DFT results

Calculations on Sc$_{2}$Ti$_{2}$Ni$_{7}$Pd$_{5}$ (I-42m) (+1.5% isotropic strain within the (001) plane) with PBEsol yield a computed energy band gap of 0.00 eV.